SiO2(101) (α-cristobalite, 4.9 single silanols/nm²), band of the O-H stretch of hydrogen-bonded OH bonded to Si (one mode per cell) at the reacting site after the step O-H* + HfCp(NMe2)3 → O-Hf(NMe2)3* + CpH, 1.6 nm² cell by PBEsol (remark: the product may have lower forms) => mean length of the bonds involved in the stretch 1.076 angstrom